Simulation summary

According to HSE06, Hg3Pt2Y3 [P-62m] (remark: doubtful: it includes the strain energy of another functional's geometry) has a formation energy of -0.97 eV per atom.
According to r²SCAN, Ga2OSr6 [Fm-3m] has a mean density of states in a window of roughly ±0.2 eV centred on EF of 1.174 states/eV per atom.
At the HSE12s level, As4Ga7P2Sb [R3m] shows a mean atomic volume of 22.9 Å^3/atom.
At the vdW-DF-cx level, MnNa2Se4Sn [I-4] shows a max. atomic spin moment ms of 4.415 μ_B.
According to CHGNet 0.3.0 (machine-learned potential), Cl4O2PuRb2 [C2/m] ((001) plane strained biaxially by +1.6%) has a strain energy per atom of 0.933 meV per atom and an average in-plane stress (tensile positive) of 0.298 GPa.
According to r2SCAN+rVV10, V3Ru2 [P4/mmm] (+2% biaxial strain in the (110) plane) has a mean density of states in a window of roughly ±0.2 eV centred on EF of 1.106 states/eV per atom.
According to MACE-MPA-0 (machine-learned potential), Cu2AgIn4 [R-3m] has an elastic stiffness coefficient c44 of 20.19 GPa, a ν_VRH of 0.360, an isotropic aggregate VP of 3.127 km s⁻¹, a transverse sound velocity vt of the polycrystalline aggregate of 1.461 km s⁻¹ and a ΘD (elastic) of 175.5 K.
According to r²SCAN, Sc4SnSe3 [Cmmm] (-2.25% biaxial strain in the (010) plane) (remark: doubtful) has a strain energy per atom of 14.97 meV per atom.
According to r²SCAN, Cs2La2Se3Te [P3m1] ((11-20) plane strained biaxially by +3%) has a harmonic average of the effective mass of holes over crystal directions of 0.754 m_0, a strain energy per atom of 12.13 meV per atom and an average in-plane stress (tensile positive) of 1.688 GPa.
According to SevenNet-l3i5 (machine-learned potential), C2Si2Y3 [I4/mmm] has a mean atomic volume of 18.1 Å^3/atom.
According to HSE06, Br2ClRb3 [P-3m1] (lattice parameters set to Cs3ClBr2 values) has an elastic stiffness coefficient c33 of 12.25 GPa, an elastic stiffness coefficient c44 of 4.32 GPa, a ν_VRH of 0.172, an isotropic aggregate VP of 2.082 km s⁻¹, a transverse sound velocity vt of the polycrystalline aggregate of 1.311 km s⁻¹ and a ΘD (elastic) of 118.6 K.
According to PET-OMat-S (machine-learned potential), B2CaSe6Sr2 [C2/m] (remark: without LO-TO splitting) has a maximum zone-center phonon frequency (no LO-TO splitting) of 732 cm^-1.
According to AK13, HgMg2Te4Zn [Pm] has an average electron effective mass of 0.17 m_0.
At the HSE06 level, Mg2O7Ta2 [C2/m] (lattice parameters set to Mg2V2O7 values) shows a calculated minimum vertical band gap of 5.306 eV.
According to RPA@PBEsol, AlFe [Pm-3m] (remark: doubtful: it includes the strain energy of another functional's geometry) has an energy per atom referenced to the Pnma structure of -41.77 meV per atom.
According to HSE06, CaCl5Fe [C2/c] (remark: not the ground state) has a max. atomic spin moment ms of 4.175 μ_B.